r²SCAN+rVV10 predicts that the reaction (O)2Si(OEt)2* + H2O → (O)2Si(OH)(OEt)* + EtOH (co-reactant's ligand exchange; following O-H* + Si(OEt)4 → O-Si(OEt)3* + EtOH and then O-H* + O-Si(OEt)3* → (O)2Si(OEt)2* + EtOH; the grafted Si is bonded to two O of the surface) on amorphous SiO2 with 4.1 × 10¹⁴ OH groups/cm² (1.45 nm² surface cell) (remark: one patch of a glass that a learned potential made) has a top of the slab's occupied states referenced to vacuum before the step of -7.51 eV, a vacuum-aligned lowest empty level of the slab before the surface reaction of -1.52 eV, a vacuum-referenced highest occupied level of the reacted slab once any volatile product has desorbed of -7.55 eV and a vacuum-referenced LUMO level of the slab after the step and desorption of any gaseous product of -1.98 eV.

ωB97M-V/SMD//B3LYP-D4 predicts that the aqueous cleavage of the Si-Sb bond of SiF3-SbH2 (a cluster model of antimony-doped silicon) by water (3 further explicit waters, in pure water, associative path) (remark: this method missed its lab check) has a ΔE_el(separated reactants → product complex) of -96.1 kJ mol⁻¹.

rev-vdW-DF2//r²SCAN+rVV10 gives the etch step CHF3(g) → CF2 (on 2 Si) + F (on 1 Si) + H (on 1 Si), with the surface's Si-Si parted (CHF3 breaking its C-F bond) on clean Si(111) (2×2) surface with adatoms and rest atoms (surface unit cell of 1.54 nm²) (remark: not checked against measurements) an activation energy from the adsorbed state of 0.95 eV, a transition-state energy relative to the separated reactants of 0.70 eV, an E_a,rev of 3.38 eV and a max_(i<j) (E_j − E_i) along the reaction path of 0.95 eV.

r²SCAN gives polar orthorhombic ZrO2 (space group Pca2_1) with 6.25% of the cations replaced by Ba and 12.5% by Ta (zero stress, single Zr26Ta4Ba2O64 SQS, homogeneous polarization switching via Pbcm, O ions crossing the cation planes) (remark: not checked against measurements) a ΔE_sw (switching barrier) of 90.4 meV per formula unit, a total energy change on polarization reversal with the dopant configuration frozen of 2.0 meV per formula unit and a c-axis spontaneous polarization, half the polarization change on switching of 66.5 μC cm⁻².

r²SCAN gives an O atom (bonded to 1 Ga and 3 Zn; 2.91 Å from the defect) at an O vacancy (charge +2; the missing O was bonded to 1 Ga and 3 Zn; nearest metals Ga at 2.0 Å, Zn at 2.1 Å, Zn at 2.7 Å, Zn at 2.8 Å and Ga at 3.4 Å) in amorphous oxide with a metal composition of In:Ga:Zn = 1:3:6 (remark: not checked against measurements; a learned potential made the glass; without the cell's charged background, about 0.2 eV higher per unit of positive charge; with the core hole its sign may differ) an initial-state ΔBE(O 1s) vs. the O mean in the defect-free film of 0.01 eV and an initial-state O 1s core-level binding energy shift relative to the same atom in the defect-free structure of 0.45 eV.

RPBE//r²SCAN+rVV10 predicts that a neutral Al atom on Si's site in clean Si(001)-(2×1) surface with As as the topmost atomic layer (surface cell area 2.36 nm²) (remark: r2SCAN+rVV10 missed its lab check) has a segregation energy from layer 9 to layer 2, negative if favorable of -0.56 eV, an E_seg, 9th → 3rd layer, between dimer rows (negative if favorable) of -0.31 eV, a ΔE_seg (L9 → L4, trough site between dimer rows), <0 favourable of -0.16 eV, a segregation energy from layer 9 to layer 4 (beneath a dimer row), negative if favorable of 0.19 eV and a layer-9-to-layer-6 segregation energy, negative values favour segregation of -0.02 eV.

r²SCAN+rVV10 gives zinc blende Al0.67Sc0.33N with C on 4.17% of the anion sites and O on 4.17% of the anion sites (stress-free, Al32Sc16C2N44O2 SQS supercell, one configuration) (remark: not checked against measurements) a total energy difference with respect to the wurtzite phase of 122.7 meV per formula unit.

r²SCAN gives an O atom (bonded to 3 Ga; to 4 Ga without the defect; 3.97 Å from the defect) at interstitial H (charge +1; as a hydroxyl; nearest metals Ga at 2.4 Å, Ga at 2.5 Å, Ga at 2.7 Å, Ga at 3.0 Å and Ga at 3.5 Å) in am-Ga2O3 (remark: not checked against measurements; a learned potential made the glass; includes a lasting rearrangement of the glass; without the cell's charged background, about 0.2 eV higher per unit of positive charge; with the core hole its sign may differ) an initial-state ΔBE(O 1s) vs. the O mean in the defect-free film of 0.43 eV and an initial-state O 1s core-level binding energy shift relative to the same atom in the defect-free structure of 0.32 eV.